Compound, Symmetry, Method, net magnetic moment μ [μB per atom]
yttrium scandium ruthenium boride (YScRu4B4), F222, r2SCAN, 0.00